crystal, space group, system, theory, remark, surface energy per unit area [J m⁻²]
(011̄2) Ni₂Ga₂Ge surface, "P3̄m1, No. 164", spin-unpolarized, r²SCAN, -, 1.1
(211) Ba₄Rh₆O₁₉ surface, "I23, No. 197", -, r²SCAN, -, 0.9
GaGe2Sb, I-42d, (114) surface, r²SCAN+rVV10, -, 0.9
(010) CdSiP₂ surface, "Pca2₁, No. 29", -, r²SCAN+rVV10, -, 0.8
(120) GeP₂N₄ surface, "Pna2₁, No. 33", -, r²SCAN+rVV10, perhaps lowered by a distortion, 1.4
(013) ordered Ge₀.₅Si₀.₅ surface, "Pnma, No. 62", -, r²SCAN+rVV10, -, 1.4
(011) Li₁₈Cd₁₁Sn₉SbHS₃₉ surface, "P1, No. 1", -, r²SCAN, perhaps lowered by a distortion, 0.4
(221) Li₃CaYSiN₄ surface, "C2/m, No. 12", -, r²SCAN, -, 0.8
(111) Li₃Zn₄NbS₈ surface, "P4̄, No. 81", -, r²SCAN, -, 0.4
Tm3Pt2Ga9, Immm, (011) surface, r²SCAN, perhaps lowered by a distortion, 1.1
(0001) Zr₃₀In₅CBi₁₈ surface, "P3̄1m, No. 162", -, r²SCAN, -, 1.0
(100) Pd₇PtIn₂Al₂ surface, "Pm, No. 6", -, r²SCAN+rVV10, -, 1.8
(111) NaPt₈ surface, "C2/m, No. 12", -, r²SCAN, -, 1.5
(312̄) ordered Mg₀.₈Cd₀.₂O surface, "C2/m, No. 12", -, r²SCAN, -, 0.9
(101̄0) Cu₂TiO₃ surface, "P6₃/mmc, No. 194", -, r²SCAN, -, 0.3
(101̄3) RbLa₃In₂Te₃ surface, "P3m1, No. 156", -, r²SCAN+rVV10, -, 0.6
Ti2B2C, R-3m, (01-15) surface, r²SCAN, -, 2.6
(0001) Rh₂Bi surface, "P6₃/mmc, No. 194", -, r²SCAN+rVV10, -, 1.2
TlBa2NbO6, Fm-3m, (311) surface, r²SCAN, -, 1.0
(112̄0) ordered ZnSe₀.₅S₀.₅ surface, "R3m, No. 160", -, r²SCAN, -, 0.5
(210) ordered Ba₀.₅Sr₀.₅I₂ surface, "P2₁2₁2₁, No. 19", -, r²SCAN+rVV10, -, 0.3
(210) Co₂SiP surface, "P2₁/c, No. 14", spin-unpolarized, r²SCAN, -, 1.9
Ti3NbGaGe7, Pmm2, (111) surface, r²SCAN, -, 1.3
KAg3GaTa3O12, R-3, (3-2-12) surface, r²SCAN, -, 1.0
(101̄1) Er₂RhSi₃ surface, "P6₃/mmc, No. 194", -, r²SCAN, -, 1.4
(022̄7) Ti₃Cr₂Tc₂ surface, "R3̄m, No. 166", -, r²SCAN, -, 2.5
(211) TaAu₂ surface, "I4/mmm, No. 139", -, r²SCAN, -, 1.4
(101̄0) Hf₄SiN₃ surface, "P6₃/mmc, No. 194", -, r²SCAN, -, 1.9
(001) CeNbRu₂ surface, "P4/mmm, No. 123", -, r²SCAN, -, 1.1
TlGa5(OH)6F12, P-1, (1-10) surface, r²SCAN, -, 0.6
Ti2Ir2SnTe, I-42d, (101) surface, r²SCAN, -, 1.7
(001) Cu₂₄Al₇Sb surface, "Imm2, No. 44", -, r²SCAN, -, 1.3